Calculated properties

[AM05] ZrHfO4 [P-4m2], neutral missing O atom (VO) (next to 2 Zr), 24-atom cell, from the pure elements (remark: doubtful: it includes the strain energy of another functional's geometry): defect formation energy = 5.95 eV
[DFT (PBEsol)] WMoN2 [P-6m2], neutral W vacancy, 36-atom cell, from the pure elements: defect formation energy = -1.40 eV
[MACE-MPA-0 (machine-learned potential)] GaScY2N4 [R3m], neutral missing Y atom (VY) (site 1 of 2), 32-atom cell, from the pure elements: defect formation energy = 6.50 eV
[MACE-MPA-0 (machine-learned potential)] InScY2N4 [I4/mmm], neutral missing Y atom (VY), 32-atom cell, from the pure elements: defect formation energy = 7.66 eV
[DFT (LDA)] Al4PAs3 [Pmm2], neutral As antisite on the Al site (AsAl) (next to 2 As and 2 P), 32-atom cell, from the pure elements (remark: doubtful: it includes the strain energy of another functional's geometry): defect formation energy = 2.42 eV
[DFT (PBEsol)] NbZr3C4 [R-3m], neutral missing C atom (VC) (next to 6 Zr), 32-atom cell, from the pure elements (remark: doubtful: it includes the strain energy of another functional's geometry): defect formation energy = 1.26 eV
[DFT (PBE)] Al2Cd [I4/mmm], neutral Al-on-Cd antisite, 27-atom cell, Cd-rich: defect formation energy = -0.30 eV
[vdW-DF-cx] Sc2InGaO6 [R3], neutral Ga-on-Sc antisite (site 1 of 2), 40-atom cell, from the pure elements (remark: doubtful: it includes the strain energy of another functional's geometry): defect formation energy = 4.55 eV
[PET-MAD-S 1.6 (machine-learned potential)] Al4CuRu [P4/mmm], neutral B interstitial (B_i), 24-atom cell, from the pure elements: defect formation energy = -0.07 eV
[MACE-MPA-0 (machine-learned potential)] LaSbTe [P4/nmm], neutral missing Te atom (VTe), 24-atom cell, from the pure elements: defect formation energy = 2.55 eV
[DFT (r2SCAN)] C [Fd-3m], neutral F interstitial (F_i), 54-atom cell, from the pure elements: defect formation energy = 12.81 eV
[PET-OMAD-S+D3(BJ) (machine-learned potential)] MoSeTe [P-6m2], neutral Te self-interstitial (Te_i), 24-atom cell, from the pure elements: defect formation energy = 4.15 eV
[r2SCAN+D3(BJ)] ZrWS3Se [P3m1], neutral Zr antisite on the W site (ZrW), 24-atom cell, from the pure elements: defect formation energy = -1.91 eV
[DFT (r2SCAN)] In2GaB3N3P3 [P31m], neutral P interstitial, 36-atom cell, from the pure elements (remark: doubtful: it includes the strain energy of another functional's geometry): defect formation energy = 4.28 eV
[DFT (PBE)] SnSiO4 [Cmmm], neutral missing Sn atom (VSn), under +1% of biaxial strain in the (001) plane ({001} on the underlying tetragonal axes), 24-atom cell, from the pure elements (remark: doubtful: it includes the strain energy of another functional's geometry): defect formation energy = 8.51 eV
[rSCAN] MoW2NbSe8 [Pmm2], neutral missing W atom (VW) (site 2 of 2), 24-atom cell, from the pure elements (remark: doubtful: it includes the strain energy of another functional's geometry): defect formation energy = 4.91 eV
[DFT (r2SCAN)] AlGaInSb3 [P3m1], neutral Sb self-interstitial (Sb_i), 24-atom cell, from the pure elements (remark: doubtful): defect formation energy = 3.25 eV
[PBE+D3(BJ)] Zn2SSe [R3m], neutral missing Zn atom (VZn) (next to 3 S and 1 Se), 28-atom cell, from the pure elements (remark: doubtful: it includes the strain energy of another functional's geometry): defect formation energy = 3.49 eV
[MACE-MPA-0 (machine-learned potential)] L12 InAg3, neutral Ag antisite on the In site (AgIn), 32-atom cell, In-rich: defect formation energy = 0.17 eV
[DFT (PBE)] WZrCB [R3m], neutral missing Zr atom (VZr), 28-atom cell, from the pure elements: defect formation energy = 5.60 eV
[SevenNet-l3i5 (machine-learned potential)] wurtzite AlP, neutral Al antisite on the P site (AlP), 36-atom cell, P-rich: defect formation energy = 4.62 eV
[DFT (r2SCAN)] Nb3Ta2HfN6 [Pm], neutral Nb antisite on the Ta site (NbTa) (site 2 of 2), 24-atom cell, from the pure elements (remark: doubtful: it includes the strain energy of another functional's geometry): defect formation energy = -0.19 eV
[r2SCAN+rVV10] rutile RuO2, neutral missing O atom (VO), 24-atom cell, Ru-rich (remark: doubtful: it includes the strain energy of another functional's geometry): defect formation energy = 2.27 eV
[MS2] Sn3Ge2SiN8 [Pm], neutral Ge vacancy (site 2 of 2), 28-atom cell, from the pure elements (remark: doubtful: it includes the strain energy of another functional's geometry): defect formation energy = 7.66 eV
[vdW-DF] Y3Ti3Al2C2 [P4mm], neutral Ti interstitial, 30-atom cell, from the pure elements (remark: doubtful: it includes the strain energy of another functional's geometry): defect formation energy = 1.22 eV
[PW91] B1 ZnO, neutral missing O atom (VO), 32-atom cell, O-rich (remark: doubtful: it includes the strain energy of another functional's geometry): defect formation energy = 4.38 eV
[WC] SnSiGeO6 [P1], neutral O vacancy (site 6 of 6), 27-atom cell, from the pure elements (remark: doubtful: it includes the strain energy of another functional's geometry): defect formation energy = 3.40 eV
[PET-OMat-S (machine-learned potential)] SnSiGe2 [R3m], neutral Ge antisite on the Si site (GeSi) (site 1 of 2), 32-atom cell, from the pure elements: defect formation energy = -0.16 eV
[DFT (PBE)] AlGa2InO6 [R3], neutral missing Al atom (VAl), 40-atom cell, from the pure elements (remark: doubtful: it includes the strain energy of another functional's geometry): defect formation energy = 12.04 eV
[DFT (PBE)] SnGe2N4 [Pm], neutral Ge-on-Sn antisite (site 2 of 2), 28-atom cell, from the pure elements: defect formation energy = -1.31 eV
[PET-OMat-S (machine-learned potential)] AlSrSi [P-6m2], neutral missing Sr atom (VSr), 24-atom cell, from the pure elements: defect formation energy = 2.44 eV
[DFT (LDA)] Mo2S3Se [P3m1], neutral S antisite on the Mo site (SMo) (next to 6 S), 24-atom cell, from the pure elements (remark: doubtful: it includes the strain energy of another functional's geometry): defect formation energy = 6.17 eV